{"formula": "SiC", "sg": "F-43m, cubic", "case": "Pt_i migration, 3C, q=+2", "xc": "HSE06", "3D migration energy barrier Em [eV]": 2.10}
{"formula": "Cu3Cr4(PO4)6", "sg": "P-1", "case": "(001) surface, ending in half a plane of O over Cr", "xc": "r²SCAN+U", "avg. surface energy γs [J/m^2]": 0.69, "average isotropic surface stress (positive = tensile) [N/m]": 0.7}
{"formula": "Y2CrS4", "sg": "Pca21, orthorhombic", "case": "(100) surface, S-terminated, with 2 S beneath, from the bulk band edges", "xc": "r2SCAN", "electron affinity χ [eV]": 4.34}
{"formula": "luzonite-type In3GaAs4", "sg": "P-43m", "case": "O on As's site, in the growth that favours it most", "xc": "r²SCAN+rVV10 with HSE06 band edges", "E_form at the VBM (q = +1) [eV]": 1.47, "E_form at the VBM (q = 0) [eV]": 2.05, "E_form at the VBM (q = -1) [eV]": 2.97}